| Compound | Symmetry | Case | experiment | Method | Remark | E_vac − E_CBM [eV] |
|---|---|---|---|---|---|---|
| PbBrI | R3m | sheet, 1 layer | - | rev-vdW-DF2 | doubtful | 4.0 |
| TlGaSeTe | R3m | sheet, 2 layers | - | rev-vdW-DF2 | doubtful | 5.8 |
| θ-Al2O3(100) | C2/m | 5.8 Å thick | Al2O3 (phase not stated): electron affinity = 1.92 eV | r²SCAN | - | 2.4 |
| SrTe | - | thin film exposing the (110) face, roughly 9 Å in thickness, outermost Sr sites occupied by Zn | - | GGA-PBEsol | - | 5.5 |
| antifluorite Li2S | Fm-3m | (110) surface, 8.1 Å film | - | WC | - | 1.8 |
| Si2N2O | Cmc21 | (010) surface, 8.3 Å film | - | PBE0@PBE | - | 2.8 |
| BiSbN2F2 | C2/c | sheet, 1 layer | - | PBE+D3(BJ) | - | 4.5 |
| Bi2Sb2SeTe5 | - | neutral Se_Te center (next to 1 Bi and 2 Sb) in a sheet, 20-atom supercell | - | GGA-PBE | doubtful | 4.7 |
| In2GaSe3 | P1 | freestanding sheet, layer count 2 | - | r2SCAN+D3(BJ) | - | 4.2 |
| Ga2GeSiO7 | Cm | (010) surface, 8.2 Å film | - | HSE06@PBE | - | 4.4 |
| rock-salt SrS | Fm-3m | (110) surface, 4.2 Å film | - | SCAN | - | 1.6 |
| CSi2N4(010) | P21/m | 5.5 Å thick | - | GGA-PBE | - | 3.6 |
| Ti2InN3(10-10) | P-3m1 | 5.3 Å thick | - | GGA-PBEsol | - | 4.7 |
| LiP5(100) | Pna21 | 10.5 Å thick | - | HSE06@PBE | - | 3.6 |
| MnSeO3(100) | Pnma | 12.0 Å thick | - | HSE | not the ground state | 3.2 |
| zinc-blende HgSe | F-43m | (110) surface, 4.3 Å film | - | GGA-PBEsol | - | 4.2 |